First-principles data

LaOBiTe2 (P4/nmm, #129), (110)-oriented surface, 6.4 Å film; GGA-PBEsol; work function: 3.52 eV
AlNbN2 (R-3m), (11-20) surface, 8.6 Å film; LDA; work function: 3.85 eV
ordered InP0.4As0.2Sb0.4 (Cm, #8), (010)-oriented surface, 8.7 Å film; HSE03; calculated smallest direct gap: 1.425 eV
Na2Be3S4 (P-6m2), neutral O interstitial, 27-atom cell, from the pure elements; PBE+D3 (remark: doubtful: it includes the strain energy of another functional's geometry); formation energy: -2.35 eV